First-principles data

Compound & Symmetry & System & Method & Remark & Result \\
\hline
AuBa$_{2}$N & R-3m, #166 & (11-20) surface plane, 10.0 Å thin film & r2SCAN meta-GGA & - & EA 2.0 eV \\
ordered In$_{1.5}$Ga$_{10.5}$Te$_{5}$BrS$_{6}$ & #143 & far configuration & PET-OMat-S+D3(BJ) (machine-learned potential) & - & pair association energy (negative favors association) 0.446 eV \\
Ta$_{4}$V$_{2}$Si$_{5}$ & #15 & Ge replacing Si (next to 3 Si, 5 Ta and 2 V), sublattice concentration 1/20 & r2SCAN meta-GGA & - & D(E) averaged from about 0.4 eV below to about 0.4 eV above E$_{F}$ 0.510 states/eV per atom \\
c-Zr3N4 & I-43d & Rh substituting for Zr, 16.7% Rh & r2SCAN meta-GGA & - & net spin magnetization integrated over the cell 0.984 μB; maximum local spin moment 0.445 μB \\
Y$_{2}$NiF$_{8}$ & #12 & - & HSE03 & - & magnetic moment 0.2 Bohr magnetons per atom \\
SrNb$_{5}$O$_{8}$ & #83 & Ta replacing Nb (4-fold site), sublattice concentration 1/10 & HSE06 hybrid DFT & - & substitutional energy 0.0 eV \\
BaAu$_{3}$Si & #107 & - & MGGAC & - & D(E) averaged from about 0.4 eV below to about 0.4 eV above E$_{F}$ 0.391 states/eV per atom \\
MgCd$_{2}$Te$_{3}$(110) slab & #36 & film 13.5 angstroms in thickness & sX-LDA & - & EA 3.9 eV \\
Pb3O4 & P42/mbc & Cd substituting for Pb (6-fold site), 1 in 12 & GGA-PBEsol & doubtful: the moment doesn't fit the electron count, so bands are partly filled on this k-mesh & net spin magnetization integrated over the cell 0.740 μB; maximum local spin moment 0.074 μB \\
Sr$_{2}$RhGa$_{6}$ & - & (10-10) film, about 10 Å thick, orientation given in the ordered crystal's axes, with tin in place of the outermost gallium & vdW-DF-cx & - & D(E) averaged from about 0.2 eV below to about 0.2 eV above E$_{F}$ 0.399 states/eV per atom \\
HfRh$_{2}$Zn & #225 & neutral Rh-on-Hf antisite defect, 32-atom simulation cell, with respect to the elemental phases & r2SCAN+SOC & doubtful: it includes the strain energy of another functional's geometry & E$_{f}$ 3.2 eV \\
MgBi2F12 & P-1 & - & HSE06+D3(BJ) & - & theoretical largest gap near E$_{F}$ 5.519 eV; theoretical energy of the lowest unoccupied state relative to the highest occupied state 4.620 eV \\
MnFe$_{2}$Al & #216 & neutral Al-on-Mn antisite defect, 32 atoms per supercell & r2SCAN meta-GGA & - & avg. 1NN radial relaxation around the defect (+ outward, − inward) -0.001 Å; max. displacement of host atoms 0.033 Å \\
Hf2PdCu & P4/mmm & - & GGA-PBEsol & - & B$_{0}$ 155 GPa \\
CsSnBi & P63mc & - & GGA-PBEsol & - & min. optical phonon freq. at Γ (imag. as negative) 31.31 cm^-1 \\
ZrGe & Pnma & (110) surface, 3.4 Å film & r2SCAN meta-GGA & - & D(E) averaged from about 0.2 eV below to about 0.2 eV above E$_{F}$ 0.777 states/eV per atom \\
KLiO(110) slab & #64 & film 12.8 angstroms in thickness & PBEsol+D3(BJ) & - & ionisation energy 2.7 eV \\
Mg4Hf2Ti2P3N5 & P1 & - & r2SCAN meta-GGA & - & ΔH$_{f}$ -1.1 eV/atom \\
AgAu$_{3}$Sn & #15 & - & HISS & - & theoretical bandgap energy 0.0 eV \\
WMoCu2Al8 & P312 & - & r2SCAN meta-GGA & - & unit-cell edge length a 4.887 Å; unit cell dimension c 8.509 Å \\
Ca$_{2}$IrInN & #123 & Mn replacing Ir, sublattice concentration 1/6 & PBEsol+DMFT & - & largest local d moment surviving at long times in the paramagnet 3.750 μB; maximum instantaneous local moment of a d shell 3.933 μB \\
LaCoBN(100) slab & #129 & film 16.6 angstroms in thickness & DFT-LDA & - & D(E) averaged from about 0.2 eV below to about 0.2 eV above E$_{F}$ 0.287 states/eV per atom \\
Ca$_{3}$Ni$_{2}$Sn$_{4}$ & #12 & Sb replacing Sn (9-fold site), sublattice concentration 1/16 & r2SCAN+rVV10 & - & substitutional energy -0.4 eV \\
Ba5Cr5O14 & P-3m1 & Mo substituting for Cr (site 3 of 3), 1 in 5 & r2SCAN+rVV10 & not the ground state & substitutional energy 0.7 eV \\
MgRu$_{2}$Sn$_{2}$(100) slab & #127 & film 11.2 angstroms in thickness & r2SCAN meta-GGA & - & mean nearest-neighbour (NN) spacing 2.707 Å; vertical distance between the film's topmost and bottommost nuclei 9.700 Å; smallest interatomic separation 2.640 Å \\
CuSn$_{4}$(101) slab & #125 & film 6.4 angstroms in thickness & r2SCAN meta-GGA & - & work function Φ 4.2 eV \\
BaMn2Bi2 & I4/mmm & (100) surface, 4.5 Å film & GGA-PBEsol & not the ground state; doubtful & work function Φ 3.8 eV \\
Cd$_{2}$MnHgTe$_{4}$ & #25 & Bi replacing Mn, sublattice concentration 1/4 & MACE-MPA-0+D3(BJ) (machine-learned potential) & - & substitutional energy 0.9 eV \\
Nb$_{8}$Mn(100) slab & #139 & film 9.7 angstroms in thickness & GGA-PBEsol & - & D(E) averaged from about 0.2 eV below to about 0.2 eV above E$_{F}$ 1.109 states/eV per atom \\
Zr$_{4}$AuAs & #124 & - & HSE06 hybrid DFT & doubtful: it includes the strain energy of another functional's geometry & ΔH$_{f}$ -0.7 eV/atom \\
beta1-K₂ThF₆ & - & neutral F monovacancy (10-fold site), 27-atom supercell & r2SCAN meta-GGA & - & theoretical largest gap near E$_{F}$ 5.683 eV; theoretical energy of the lowest unoccupied state relative to the highest occupied state 1.232 eV \\
NiAs-type SnCu & - & Sb replacing Sn, sublattice concentration 1/16 & SG4 & - & substitutional energy 0.2 eV \\